Simulation summary

With r2SCANh, we obtain for Cs₂KAl₃Bi₃H₃ [R3] a ΔH_mix relative to CsAlBiH (P3m1) and KAlBiH (P3m1) of 4.345 meV/atom.